formula, symmetry, system, method, remark, result
Si13 Sn1, Imm2, "Ga_Si center (site 1 of 7), 1 of 26 replaced", DFT (PBEsol), -, substitution energy 0.6 eV
ordered Cd0.75Hg0.25Se, Pmn21, "(110) facet, thickness t = 11.3 Å", HISS, -, electron affinity 4.3 eV
In1 S2 Sb3 Te4, P1, "ultrathin sheet, 2 layers thick", HISS, -, calculated smallest direct gap 1.166 eV; hole mass (harmonic mean over directions) 0.254 m_e
Au1 Co1 In1, P3m1, "(11-20) facet, thickness t = 8.9 Å", HSE06 hybrid DFT, -, magnetic moment 0.6 μB per atom
TiMn2Al, P4/mmm, "neutral Ti vacancy, 32-atom cell", PBEsol+DMFT, -, largest lasting moment of a d shell in the paramagnet 2.532 μB; largest instantaneous moment of a d shell 2.980 μB
GaAlNP, P3m1, -, PBEsol+D3(BJ), doubtful: it includes the strain energy of another functional's geometry, formation energy -0.4 eV per atom
As4 Ga7 P3, Imm2, "Ge_Ga center (site 4 of 7), 1 of 14 replaced", r2SCAN meta-GGA, -, substitution energy 1.8 eV
Ba2 Ir1 O3, Immm, "(010) facet, thickness t = 8.0 Å", PET-MAD-S 1.6 (machine-learned potential), -, surface energy 1.0 J/m²
Cs3 F1 H2, Immm, "(001) facet, thickness t = 13.0 Å", r2SCAN meta-GGA, -, ionization energy 3.1 eV
Al9 Sr1 Y2, R-3m, "Y_i^{0} center, 48 atoms per supercell, pure elements as reference", DFT-LDA, doubtful: it includes the strain energy of another functional's geometry, formation energy 2.2 eV
Cs1 Na2 P1, Pmmn, "Na_i^{0} center, 32 atoms per supercell, pure elements as reference", r2SCAN meta-GGA, -, formation energy 1.4 eV
Be2 Cd1 S1 Se4 Zn2, Imm2, -, HSE06 hybrid DFT, -, energy of mixing from Be2Cd3SSe4 and Be2Zn3SSe4 in the Imm2 structure 6.792 meV/atom
Bi2SbGaTe6, Pm, "sheet, 2 layers", DFT-LDA, doubtful: the gap is so narrow that the bands may be crossed or inverted, calculated band gap 0.1 eV
N2 P1 Sn1 Zr4, P-6m2, "(11-20) facet, thickness t = 6.7 Å", HSE12s, -, density of states within about 0.2 eV of the Fermi level 0.476 states/eV per atom
Ba1 I2 Mg1 S2 Sr1, I4mm, -, PBEsol+D3, -, hole mass (harmonic mean over directions) 0.780 m_e; shear modulus (Hill average) 22.22 GPa; Young's modulus (Hill average) 57.06 GPa; highest zone-centre vibration of the computed cell 414.4 cm⁻¹; Poisson's ratio (Hill average) 0.284; longitudinal speed of sound in a polycrystal 3.983 km/s
Ge4 Ir1 Pd2 Pt1, Pm, -, r2SCAN meta-GGA, -, density 11.56 g/cm³; mean distance to the nearest neighbour 2.466 Å; lattice constant a 5.678 Å; lattice constant b 3.638 Å; lattice constant c 6.195 Å; β of the conventional cell 90.14 °
Ag3NbSe2Te2, Cmm2, "Pb substituting for Ag (site 2 of 2), 1 in 12", r2SCAN meta-GGA, -, lattice constant a 9.058 Å; lattice constant b 9.159 Å; lattice constant c 6.212 Å; mean distance from the doped site to its 4 nearest neighbours 3.012 Å; change in volume per atom 2.550 %
Pt1 S1 Se1, P-3m1, "ultrathin sheet, 4 layers thick", r2SCAN+D3(BJ), -, mean distance to the nearest neighbour 2.438 Å; height between the outermost atoms 17.99 Å; mean spacing of the layers 5.131 Å
Ga3 Pt1 Y3, P-1, "Ge_Ga center (next to 1 Ga and 3 Pt), 1 of 12 replaced", HSE06 hybrid DFT, -, density of states within about 0.4 eV of the Fermi level 0.414 states/eV per atom
Cs1 Se3 V1, C2221, "(110) facet, thickness t = 6.5 Å", HISS, -, calculated band gap 0.2 eV
Hf1 Pt3 Se8, C2/m, "ultrathin sheet, 1L nanosheet", HSE06+D3, -, mean distance to the nearest neighbour 2.514 Å; height between the outermost atoms 3.147 Å; lattice constant a 3.695 Å; lattice constant b 12.47 Å
2H-SiC, P63mc, "H_Si center, 1 of 24 replaced", r2SCAN meta-GGA, -, net spin moment of the cell 0.999 μB; largest spin moment on one atom 0.375 μB
NbCuSe2, P63mc, "(11-20) surface, 3.5 Å film", PET-OMat-S (machine-learned potential), -, surface energy 0.7 J/m²
Ga4 In2 P1 Sb5, P3m1, -, SG4, -, elastic constant C33 107.0 GPa; elastic constant C44 20.71 GPa; Poisson's ratio (Hill average) 0.293; Vickers hardness (empirical estimate) 3.599 GPa